Simulation summary

DFT-PBEsol gives rutile vanadium dioxide [P4_2/mnm] (+2.4% uniaxial strain parallel to [001]) an average lateral strain of -0.696 %.

DFT-PBEsol predicts that tetragonal YSc4GaN6 [P4mm] (-1% uniaxial strain parallel to [001]) has an average lateral strain of 0.269 %.

DFT-r2SCAN predicts that rhombohedral Rb4Au7Sn2 [R-3m] (-0.75% uniaxial strain parallel to [0001]) has an average lateral strain of 0.285 %.

DFT-PBEsol gives rhombohedral Sr2Hg4CdIn [R-3m] (+0.8% uniaxial strain parallel to [1-100]) an average lateral strain of -0.291 %.